Simulation summary

Ca$_2$La$_2$Ru (space group P4/mmm, #123) by r2SCAN+rVV10 => average volume per atom 35.5 Å³/atom
Rb$_2$H$_2$S (space group I4/mmm, #139) by r2SCAN => average volume per atom 23.5 Å³/atom
AsGaS4 (space group I-4, #82), at p = 4.5 GPa by r2SCAN => average volume per atom 20.9 Å³/atom
Mo$_3$RuCN$_3$ (space group Pm, #6) by SevenNet-0 (machine-learned potential) => average volume per atom 10.4 Å³/atom
Pb4HgS3Se2 (space group I4mm) by PBEsol => average volume per atom 25.7 Å³/atom
LiPdIn$_2$ (space group Fm$\bar{3}$m, #225) by LDA => average volume per atom 16.6 Å³/atom
In$_5$N$_4$Sb (space group R3m, #160) by r2SCAN => average volume per atom 18.7 Å³/atom
CuZn2GaTe4 (space group I-42m), +1.6% biaxial strain in the (100) plane by r2SCAN => average volume per atom 28.3 Å³/atom
BaZn$_2$AlSn (space group Fmm2, #42) by HSE06 => average volume per atom 24.4 Å³/atom
Cd$_8$SSe$_7$ (space group P3m1, #156) by LDA => average volume per atom 27.1 Å³/atom
AlBAs$_2$ (space group P$\bar{4}$m2, #115), under biaxial strain of +1% in the (001) plane by TM => average volume per atom 18.1 Å³/atom
In$_7$P$_6$As (space group R3m, #160) by PBEsol => average volume per atom 25.8 Å³/atom